DFT results

Q: What does r2SCAN+rVV10 give for Ag₂MnSnTe₄ (I-42m)?
A: The √⟨u_c²⟩ of Ag at 298 K is 0.197 Å, the rms displacement of Ag perpendicular to c at 298 K is 0.193 Å, the √⟨u_c²⟩ of Mn at 298 K is 0.161 Å, the rms displacement of Mn perpendicular to c at 298 K is 0.143 Å, the √⟨u_c²⟩ of Sn at 298 K is 0.127 Å and the rms displacement of Sn perpendicular to c at 298 K is 0.128 Å.

Task: estimate the r2SCAN+SOC result for p-type carriers in defect chalcopyrite cadmium indium telluride.
Answer: peak thermoelectric power factor per relaxation time at room temperature 6.1 ×10¹⁰ W/(m K² s), peak thermoelectric power factor per relaxation time at 600 K 19 ×10¹⁰ W/(m K² s) and peak thermoelectric power factor per relaxation time at 900 K 33 ×10¹⁰ W/(m K² s)

Q: What does r2SCAN give for Y₂O₃ (yttria) (R-3c)?
A: The high-frequency dielectric constant is 3.86, the phonon contribution to the static permittivity is 11.1, the n is 1.97, the birefringence Δn is 0.052, the optical reflectivity at photon energies below Eg is 0.106 and the αel is 8.49 Å³ per formula unit.
Experimentally, Y2O3 (Ia-3) has an electronic permittivity of 3.64 and a refractive index of 1.9 (infrared material).

Task: estimate the r2SCAN+U result for Ni3(O2)4 (R-3).
Answer: wavenumber shift per unit pressure of the highest-lying mode 0.6 cm-1/GPa, mode Grüneisen parameter γ of the highest optical phonon 0.07, γ_min for phonon modes with ω ≥ 50 cm-1 0.07 and incompressibility 124 GPa

Task: estimate the HSE06+SOC result for ordered Sr₀.₅Ca₁.₅Si (Pmc2₁).
Answer: intrinsic σ/τ along the a axis at 600 K 0.0032 ×10¹⁸ per Ω m s, intrinsic σ/τ along the a axis at 900 K 0.080 ×10¹⁸ per Ω m s, intrinsic b-axis conductivity per unit relaxation time (σb/τ) at T = 600 K 0.00085 ×10¹⁸ per Ω m s, intrinsic b-axis conductivity per unit relaxation time (σb/τ) at T = 900 K 0.024 ×10¹⁸ per Ω m s, undoped electrical conductivity over relaxation time along the c axis at 600 K 0.0021 ×10¹⁸ per Ω m s and undoped electrical conductivity over relaxation time along the c axis at 900 K 0.049 ×10¹⁸ per Ω m s

Task: estimate the r2SCAN result for MnV₃S₈ (P6₃mc) (evaluated at temperature T = 300 K).
Answer: heat-carrier mean free path (median) 57 nm, median group velocity of heat-carrying phonons 3.0 km/s and median relaxation time τ of the heat carriers 15 ps

Q: What does r2SCAN and HSE06 give for CaLa2RuO6 (P21/c)?
A: The highest polar LO phonon frequency is 675 cm-1.

Task: estimate the r2SCAN+rVV10 result for Sr₂MgAs₂ (Cmc2₁) (evaluated at temperature T = 300 K).
Answer: frequency below which phonons contribute 50% of κL 43 cm-1 and frequency below which phonons contribute 90% of κL 108 cm-1

Task: estimate the r2SCAN+SOC result for p-type carriers in antiperovskite Ca₃BiN (remark: The undoped crystal's own electrons and holes change the coefficient by 10 μV/K or more up to 10¹⁸ per cm³ at 600 K and up to 10¹⁹ at 900 K, and the second set's often at heavier doping and lower temperature too. Those values hang on the gap, and on giving electrons and holes the same relaxation time. r2SCAN usually makes a gap too narrow. HSE06 gives these bands a gap of 0.63 eV).
Answer: thermoelectric power at room temperature and a carrier density of 1e+18 cm⁻³ 305 μV K⁻¹, thermoelectric power at room temperature and a carrier density of 1e+19 cm⁻³ 132 μV K⁻¹ and thermoelectric power at room temperature and a carrier density of 1e+20 cm⁻³ 41 μV K⁻¹

Q: What does r2SCAN give for trigonal potassium hexafluorogermanate?
A: The highest polar LO phonon frequency is 646 cm-1.

Q: What does PBEsol+SOC give for BiIn3Te2 (I4/mmm)?
A: The temperature coefficient of resistivity at room temperature is 0.34 % per K, the electrical resistivity at 77 K is 5.5 μΩ·cm, the ρ_wire (8 nm, 300 K, best of three axes) is 37 μΩ·cm, the current-weighted carrier mean free path ℓ (300 K) is 7.2 nm, the transport relaxation time τtr (Drude model, 300 K) is 6.6 fs and the electronic thermal conductivity κe at room temperature estimated using the Wiedemann-Franz law is 30 W/mK.

Q: What does r2SCAN give for LaHfF₇ (P2₁)?
A: The C46 is 2.0 GPa.

Q: What does r2SCAN give for Fr₂PdCl₆ (Fm-3m)?
A: The Eg at room temperature (r2SCAN+rVV10) is 1.15 eV.

Q: What does HSE06+SOC give for electrons in LaSb3O9 (Cmcm)?
A: The peak thermoelectric power factor per relaxation time at room temperature is 2.5 ×10¹⁰ W/(m K² s), the peak thermoelectric power factor per relaxation time at 600 K is 7.0 ×10¹⁰ W/(m K² s) and the peak thermoelectric power factor per relaxation time at 900 K is 13 ×10¹⁰ W/(m K² s).

Task: estimate the r2SCAN and r2SCAN+rVV10 result for CuAlTe2 (I-42d).
Answer: high-frequency dielectric constant 8.59, phonon contribution to the static permittivity 1.49, n 2.93, birefringence Δn 0.007, optical reflectivity at photon energies below Eg 0.241 and αel 18.5 Å³ per formula unit
In experiments on CuAlTe2 (I-42d), the refractive index is 3.3 (chalcopyrite).

Task: estimate the HSE06 result for CdZnSe₂ (Pnma).
Answer: high-frequency dielectric constant 6.69, n 2.59, birefringence Δn 0.111, optical reflectivity at photon energies below Eg 0.196 and αel 15.2 Å³ per formula unit